- β-tungsten, substitutional In dopant (InW) (12-fold site), sublattice concentration 1/32: DFT-r2SCAN energy of substitution 1.86 eV
- (100) intermetallic MoPd₂ surface (#63), 8.2 Å thin film: DFT-HSE06 computed band-gap energy 0.00 eV
- FeGa5 (I4/mcm): HSE12s electronic DOS in a window of about ±0.4 eV centered on the Fermi energy 0.294 states/eV per atom, spin polarisation near the Fermi level -24.14 %, maximum spin magnetic moment on a single atom 3.091 μB
- TaIr (P4/mmm), Nb substituting for Ta, 12.5% Nb: DFT (LDA) electronic DOS in a window of about ±0.4 eV centered on the Fermi energy 0.661 states/eV per atom
- strontium nickel copper silicide Sr₂NiCu₃Si₂ (#156), (11-20) surface plane, 10.2 Å thin film: r2SCAN+rVV10 work function Φ 3.45 eV
- (010) Hf₅C₄N surface (#71), 9.2 Å thin film: PET-OMat-S (machine-learned potential) specific surface energy 1.63 J m-2
- 4H(a)-tantalum diselenide, Pt dopant on a Ta site (PtTa) (site 1 of 3), sublattice concentration 1/16: DFT-r2SCAN (remark: doubtful: the cells may differ in a second way, such as a distortion that only some of them made, so their differences needn't come from the stated change) electronic DOS in a window of about ±0.4 eV centered on the Fermi energy 0.477 states/eV per atom
- Ge2Si (C2221), neutral Ge-on-Si antisite, 24-atom cell: PBE0 computed maximum gap around the Fermi energy 1.789 eV, computed highest occupied to lowest unoccupied eigenvalue gap 1.789 eV
- intermetallic CrRuIrGa (#216): DFT-HSE06 (remark: not the ground state) computed band-gap energy 0.00 eV
- TaNb₅C₃Se₆ (#8): rVV10 electronic DOS in a window of about ±0.4 eV centered on the Fermi energy 0.268 states/eV per atom, energy of mixing ΔE_mix (reference states: Nb₂CSe₂ and Ta₂CSe₂, both in space group R-3m) -1.668 meV per atom
- intermetallic Au₂Ga₅, slab cut parallel to the (001) plane, ~10 Å thick, indexed on the ordered crystal's axes, outermost Au replaced by Cu: HISS computed band-gap energy 0.00 eV
- indium tin chromium fluoride InSnCrF₆ (#143), 2D slab, 1-layer-thick film: MS1 (remark: doubtful) VBM depth below vacuum 7.91 eV
- (100) intermetallic SrNiGa₃ surface (#107), 10.7 Å thin film: DFT-PBEsol (remark: doubtful) electronic DOS in a window of about ±0.2 eV centered on the Fermi energy 0.583 states/eV per atom
- intermetallic Mg₃Sc₄Al (#123): vdW-DF2 computed band-gap energy 0.00 eV
- SrMgLaIn (P4mm): DFT-PBEsol elastic stiffness c13 28.94 GPa, elastic stiffness c33 41.49 GPa, elastic stiffness c44 28.28 GPa, Poisson's ratio (Voigt–Reuss–Hill average) 0.282, longitudinal sound velocity v_l (polycrystalline) 3.403 km/s, v_t (polycrystal) 1.875 km/s
- In₂S (indium(I) sulfide) (#157), (10-10) surface plane, 22.8 Å thin film: BEEF-vdW (remark: doubtful: it includes the strain energy of another functional's geometry) specific surface energy 0.25 J m-2